Task: estimate the r2SCAN+rVV10 result for rhombohedral K₃Au₃As₂ (R-3m).
Answer: density 6.66 g/cm³ and cohesive energy 3.08 eV/atom

Q: What does r2SCAN give for tetragonal Ba₂AgScO₄ (P4/mmm)?
A: The density is 5.71 g/cm³, the energy above competing phases is -12 meV/atom and the cohesive energy is 5.51 eV/atom.

Task: estimate the r2SCAN result for monoclinic Rh₃In₂Sn₂ (C2/m).
Answer: density 9.21 g/cm³, energy above competing phases 121 meV/atom, cohesive energy 4.31 eV/atom and states at Fermi level 0.57 per eV per atom

Task: estimate the r2SCAN result for hexagonal Nb₄AlC₂ (P6₃/mmc).
Answer: density 6.98 g/cm³, energy above competing phases -5 meV/atom, cohesive energy 6.97 eV/atom and states at Fermi level 0.25 per eV per atom

Q: What does r2SCAN give for cubic Mn₃Co₂₀B₆ (Fm-3m)?
A: The density is 8.23 g/cm³, the energy above competing phases is 44 meV/atom, the cohesive energy is 5.01 eV/atom and the states at Fermi level is 0.75 per eV per atom.

Q: What does r2SCAN give for TiFePt2 (P4/mmm)?
A: The density is 14.28 g/cm³, the energy above competing phases is 14 meV/atom, the cohesive energy is 5.94 eV/atom and the states at Fermi level is 0.37 per eV per atom.

Q: What does r2SCAN+U give for monoclinic Rb₃MnO₃ (P2₁/c)?
A: The density is 4.19 g/cm³ and the energy above competing phases is -48 meV/atom.

Task: estimate the r2SCAN+U result for KNa2FeO3 (Pnma).
Answer: density 3.05 g/cm³ and energy above competing phases -10 meV/atom

Task: estimate the r2SCAN result for Na2Sn(BO3)2 (R-3).
Answer: density 3.96 g/cm³, energy above competing phases -20 meV/atom and cohesive energy 5.47 eV/atom

Q: What does r2SCAN give for tetragonal Sr₂ZnN₂ (I4/mmm)?
A: The density is 4.70 g/cm³, the energy above competing phases is -142 meV/atom and the cohesive energy is 3.64 eV/atom.

Task: estimate the r2SCAN+rVV10 result for tetragonal YbSn (P4/mmm).
Answer: density 9.36 g/cm³, cohesive energy 3.62 eV/atom and states at Fermi level 0.62 per eV per atom

Q: What does r2SCAN give for trigonal ScTaC (P-3m1)?
A: The density is 8.55 g/cm³, the energy above competing phases is 4 meV/atom, the cohesive energy is 7.17 eV/atom and the states at Fermi level is 0.36 per eV per atom.

Task: estimate the r2SCAN result for Zn2SeS (R3m).
Answer: density 4.75 g/cm³, energy above competing phases 13 meV/atom and cohesive energy 3.01 eV/atom

Q: What does r2SCAN give for CsCl-type CaHg?
A: The density is 7.57 g/cm³, the energy above competing phases is -74 meV/atom, the cohesive energy is 1.88 eV/atom and the states at Fermi level is 0.54 per eV per atom.

Q: What does r2SCAN give for trigonal discandium carbide (P-3m1)?
A: The density is 3.13 g/cm³, the energy above competing phases is 26 meV/atom, the cohesive energy is 5.77 eV/atom and the states at Fermi level is 0.44 per eV per atom.

Task: estimate the r2SCAN result for triclinic Ba₃P₂O₆ (P-1).
Answer: density 4.75 g/cm³, energy above competing phases 180 meV/atom and cohesive energy 5.48 eV/atom

Task: estimate the r2SCAN+rVV10 result for tetragonal Al₂SnTe (I-42d).
Answer: density 4.15 g/cm³, energy above competing phases 82 meV/atom and cohesive energy 3.50 eV/atom

Q: What does r2SCAN+rVV10 give for orthorhombic SrH₂Cl₄ (Fdd2)?
A: The density is 2.27 g/cm³, the energy above competing phases is 59 meV/atom and the cohesive energy is 3.25 eV/atom.

Q: What does r2SCAN give for hexagonal CaZnSn (P6₃mc)?
A: The density is 5.26 g/cm³, the cohesive energy is 2.86 eV/atom and the states at Fermi level is 0.085 per eV per atom.

Q: What does r2SCAN+U give for Cs4V2O7 (C2/m)?
A: The density is 4.36 g/cm³ and the energy above competing phases is -14 meV/atom.

Q: What does r2SCAN give for orthorhombic YNi₆Zn₆ (Immm)?
A: The density is 8.11 g/cm³, the energy above competing phases is 31 meV/atom, the cohesive energy is 3.43 eV/atom and the states at Fermi level is 0.48 per eV per atom.

Task: estimate the r2SCAN+rVV10 result for tetragonal ordered Cs₀.₅Li₀.₅Br (P4/nmm).
Answer: density 3.85 g/cm³, energy above competing phases 1 meV/atom and cohesive energy 3.24 eV/atom

Q: What does r2SCAN give for orthorhombic dicalcium silicide?
A: The density is 2.18 g/cm³, the energy above competing phases is -43 meV/atom and the cohesive energy is 3.49 eV/atom.
When Ca2Si (Pnma) is measured, the density is 2.12 g/cm³ (X-ray density).

Task: estimate the r2SCAN+U result for orthorhombic LiMo₂O₄ (Imma).
Answer: density 5.24 g/cm³ and energy above competing phases 33 meV/atom

Q: What does r2SCAN+rVV10 give for monoclinic Ni₂GaGe (P2₁)?
A: The density is 8.80 g/cm³, the energy above competing phases is 53 meV/atom, the cohesive energy is 4.52 eV/atom and the states at Fermi level is 0.42 per eV per atom.

Q: What does r2SCAN+rVV10 give for monoclinic AgCdInPo₃ (Cm)?
A: The density is 7.19 g/cm³, the cohesive energy is 2.59 eV/atom and the states at Fermi level is 0.01 per eV per atom.

Task: estimate the r2SCAN+rVV10 result for H3PO4 (R3).
Answer: density 1.96 g/cm³, energy above competing phases 14 meV/atom and cohesive energy 4.37 eV/atom
When H3PO4 (P21/c) is measured, the cohesive energy is 3243.3 kJ/mol (enthalpy of atomisation at 298 K). When H3PO4 (monoclinic, P21/c) is measured, the density is 2 g/cm³ (single crystal, 298 K, X-ray lattice constants).

Task: estimate the r2SCAN result for orthorhombic La₂Ni (Pnma).
Answer: density 6.90 g/cm³, energy above competing phases -1 meV/atom, cohesive energy 4.38 eV/atom and states at Fermi level 0.94 per eV per atom

Task: estimate the r2SCAN result for orthorhombic Y₁₁Rh₄In₉ (Cmmm).
Answer: density 6.90 g/cm³, energy above competing phases -8 meV/atom, cohesive energy 4.48 eV/atom and states at Fermi level 0.50 per eV per atom

Q: What does r2SCAN give for Na2CN2 (C2/m)?
A: The density is 2.25 g/cm³, the energy above competing phases is -163 meV/atom and the cohesive energy is 4.46 eV/atom.

Q: What does r2SCAN give for tetragonal Hf₄Ni₃P₈ (P-4m2)?
A: The density is 8.53 g/cm³, the energy above competing phases is 34 meV/atom, the cohesive energy is 5.40 eV/atom and the states at Fermi level is 0.28 per eV per atom.

Q: What does r2SCAN give for orthorhombic FeCo₃Ge (Cmcm)?
A: The density is 8.85 g/cm³, the energy above competing phases is 37 meV/atom, the cohesive energy is 4.67 eV/atom and the states at Fermi level is 0.52 per eV per atom.